DFT results

[r2SCAN meta-GGA] intermetallic Ca2Cu2Ga [Immm]: density = 4.50 g/cm³, energy above competing phases = -7 meV/atom, cohesive energy = 3.26 eV/atom, states at Fermi level = 0.42 per eV per atom
[r2SCAN meta-GGA] BaSm2Mo4O16 [C2/c]: density = 5.46 g/cm³, energy above competing phases = -4 meV/atom
[r2SCAN+U] GdMgNaO6W [P21]: density = 6.95 g/cm³, energy above competing phases = -21 meV/atom
[r2SCAN+rVV10] S3SbTl3 [R3m]: density = 7.11 g/cm³, energy above competing phases = -10 meV/atom, cohesive energy = 3.13 eV/atom